Task: estimate the r2SCAN+U shifted to the HSE06 gap result for NiMn2(PO4)3 (space group C2).
Answer: long-wavelength refractive index 2.00, high-frequency relative permittivity 3.99, refractive index at 589 nm 2.29, birefringence in the long-wavelength limit 0.104, refractive-index anisotropy at 589 nm 0.390 and threshold energy for direct absorption of 1 per micrometer 2.30 eV

Q: What does r2SCAN+U give for RbCrSnO4 (space group Pm, #6)?
A: The Néel point is 32 K, the magnetic ordering temperature in the mean-field approximation is 82 K, the θCW is 38 K, the energy span of the magnon dispersion is 25 meV and the maximum magnon propagation speed is 3.1 km/s.

Task: estimate the r2SCAN result for SiO2 (space group Ima2, #46).
Answer: electron DOS effective mass 0.61 mₑ, Nc at 300 K 1.2e+19 per cm³, energy separation to the next conduction band 2.91 eV, effective mass of holes 5.3 mₑ, mh* (DOS) 14 mₑ and 300 K effective density of valence-band states NV 1.3e+21 per cm³

Q: What does r2SCAN give for NbNiRhPt (space group I-4m2, #119)?
A: The dip position in the reflection spectrum is 740 nm and the reflectance at the local minimum of the reflection spectrum is 52 %.

Q: What does GW (G0W0 from r2SCAN) give for thortveitite-type Zn2P2O7?
A: The calculated bandgap energy is 7.13 eV.

Q: What does r2SCAN give for Pd8In2Sn (space group Immm, #71)?
A: The number of electrons in occupied 5s states per Sn atom is 1.3, the occupied Sn 5s band center relative to the Fermi level is -8.06 eV, the number of electrons in occupied 5p states per Sn atom is 2.4 and the occupied Sn 5p band center relative to the Fermi level is -4.14 eV.

Q: What does r2SCAN+rVV10 give for C3H10Br3NSn (space group P21, #4)?
A: The principal EFG component Vzz at the N site is -1.27 ×10²¹ V/m², the asymmetry parameter of the electric field gradient at N is 0.06, the N NQCC (absolute value) is 0.628 MHz, the highest N NQR frequency is 0.481 MHz, the principal EFG component Vzz at the Sn site is -12.7 ×10²¹ V/m² and the asymmetry parameter of the electric field gradient at Sn is 0.12.

Q: What does r2SCAN give for LiHoP4O12 (space group C2/c, #15)?
A: The energy spacing of the two uppermost valence bands is 0.00 eV.

Task: estimate the r2SCAN result for Pd2HfGa (space group Fm-3m, #225).
Answer: rigidity modulus 14.1 GPa, Young's modulus 41.2 GPa, Poisson coefficient 0.46, density 11.8 g/cm³, hydrostatic bulk modulus 169 GPa and elastic anisotropy index Aᵁ 2.2

Task: estimate the HSE06 result for KAsO3 (space group P212121, #19).
Answer: calculated minimum direct band gap 5.46 eV and calculated band gap with SOC 5.40 eV

Task: estimate the r2SCAN result for the 193Ir Mössbauer spectrum of W3Rh2Ir3 (space group Immm).
Answer: average isomer shift relative to Ir metal 0.82 mm/s

Task: estimate the r2SCAN+rVV10 result for RbCuMgSe2 (space group Cmme, #67).
Answer: number of electrons in occupied 4p states per Rb atom 6.0, band center ε_4p − E_VBM of occupied Rb states -11.01 eV, number of electrons in occupied 3d states per Cu atom 9.8, band center ε_3d − E_VBM of occupied Cu states -1.31 eV, number of electrons in occupied 4p states per Se atom 5.2 and band center ε_4p − E_VBM of occupied Se states -2.29 eV

Task: estimate the r2SCAN result for Sc2NiIn2Sn4 (space group Cmmm).
Answer: elastic stiffness constant C44 47.1 GPa, elastic stiffness constant C55 57.1 GPa and elastic stiffness constant C66 29.0 GPa

Task: estimate the r2SCAN+rVV10 shifted to the HSE06 gap result for C14H11Br2N (space group P21, #4).
Answer: long-wavelength refractive index 1.90, high-frequency relative permittivity 3.62, refractive index at 589 nm 1.98, birefringence in the long-wavelength limit 0.456, refractive-index anisotropy at 589 nm 0.541 and V-number 14

Q: What does r2SCAN give for Sc10Ga3Te3 (space group P-62m, #189)?
A: The logarithmic derivative of the magnetic moment with respect to volume is 0.81 and the hydrostatic bulk modulus is 77.7 GPa.

Q: What does r2SCAN+rVV10 give for AgTcCl5 (space group P-1, #2)?
A: The formation energy per atom is -0.90 eV atom⁻¹.

Q: What does r2SCAN give for LaAuSi (space group P63/mmc, #194)?
A: The calculated band gap with SOC is 0.00 eV.

Q: What does r2SCAN+rVV10 shifted to the HSE06 gap give for YPuBr6 (space group C2, #5)?
A: The refractive index at 589 nm nearly normal to the ab plane is 1.78, the RI at 589 nm (vibration direction 6° from a) is 1.82 and the RI at 589 nm (vibration direction 5° from b) is 1.83.

Task: estimate the r2SCAN result for ZrCuIn (space group P63mc, #186).
Answer: bulk resistivity times mean free path along the axis where the product is largest 54.5 ×10⁻¹⁶ Ω m²

Q: What does r2SCAN+rVV10 give for RbCuScSe3 (space group Cmcm, #63)?
A: The Cu–Se nearest-neighbor distance is 2.38 angstrom, the Sc–Se nearest-neighbor distance is 2.70 angstrom and the Rb–Se nearest-neighbor distance is 3.41 angstrom.

Q: What does r2SCAN+U give for MgCrV(PO4)2F2 (space group P-1, #2)?
A: The mean Bader basin volume V_Bader of Mg is 4.6 Å3, the mean Bader basin volume V_Bader of Cr is 7.8 Å3, the mean Bader basin volume V_Bader of V is 8.1 Å3, the mean Bader basin volume V_Bader of P is 2.8 Å3, the mean Bader basin volume V_Bader of O is 15.3 Å3 and the mean Bader basin volume V_Bader of F is 13.0 Å3.

Experimentally, LiIO3 (P63) has a band gap of 4.37 eV (298 K).
Task: estimate the HSE06 result for gamma-LiIO3.
Answer: calculated bandgap energy 5.28 eV

Q: What does r2SCAN+rVV10 shifted to the HSE06 gap give for C6H5N3O (space group P21/c, #14)?
A: The threshold energy for direct absorption of 1 per micrometer is 4.22 eV, the calculated absorption onset energy minus bandgap is 0.07 eV, the threshold energy for direct absorption of 10 per micrometer is 4.35 eV, the absorption coefficient at 589 nm from direct transitions is 0.00 per μm and the theoretical maximum power conversion efficiency of a 0.5 μm thick solar cell from direct absorption is 0.0 %.

Q: What does r2SCAN give for Ta3S4 (space group C2/m, #12)?
A: The elastic stiffness constant C11 is 200 GPa, the elastic stiffness constant C12 is 73.3 GPa, the elastic stiffness constant C13 is 87.3 GPa, the elastic stiffness constant C22 is 194 GPa, the elastic stiffness constant C23 is 85.6 GPa and the elastic stiffness constant C33 is 241 GPa.

Task: estimate the r2SCAN result for PmTm3S6 (space group P21/m, #11) (remark: 4f levels left out).
Answer: ΔE_hull 0.0 meV per atom and density 6.16 g/cm³

Q: What does r2SCAN+rVV10 give for Na2PuZr2Te6 (space group C2/m, #12)?
A: The density of states at the Fermi energy including spin-orbit interaction is 0.47 per eV per atom.

Task: estimate the r2SCAN result for K3PdPu2O9 (space group P-3m1, #164).
Answer: magnitude of the spin contribution to the palladium magnetic moment in the presence of SOC 0.37 Bohr magnetons, magnitude of the spin contribution to the plutonium magnetic moment in the presence of SOC 2.06 Bohr magnetons and total spin magnetization with SOC 4.67 μB per formula unit

Task: estimate the r2SCAN result for Sc4CoNi2Rh (space group R-3m, #166).
Answer: net magnetization 0.21 μB per atom

Q: What does r2SCAN give for Sc4PdSnO (space group Cmcm, #63)?
A: The ⟨ε2^inter⟩ (800–2500 nm) is 28.

Task: estimate the r2SCAN result for CuZnV2O7 (space group C2, #5).
Answer: me*[001] 2.1 mₑ, effective electron mass in the b direction 3.0 mₑ and effective mass of electrons normal to the (100) plane 12 mₑ

Task: estimate the r2SCAN+rVV10 result for Ca10Bi3Sb3 (space group P-62m).
Answer: saturation magnetic polarisation Js 0.044 T and degree of spin polarisation at the Fermi energy -20 %

Q: What does r2SCAN give for Y3ZrFe8 (space group R3m)?
A: The principal EFG component Vzz at the Zr site is -0.52 ×10²¹ V/m², the asymmetry parameter of the electric field gradient at Zr is 0.00, the Zr NQCC (absolute value) is 2.23 MHz and the highest Zr NQR frequency is 0.669 MHz.